compound  symmetry  theory  result
YbCu4In  F-43m  r²SCAN  CIE L* 85; CIE 1976 a* coordinate -7; b* coordinate in CIELAB colour space 7; CIELAB chroma 10
U3O6S2  Amm2  r²SCAN+U  electric field gradient Vzz at S 3.73 ×10²¹ V/m²; ηQ(S) 0.39; magnitude of the S quadrupole coupling constant 6.26 MHz; highest NQR transition frequency for S 3.21 MHz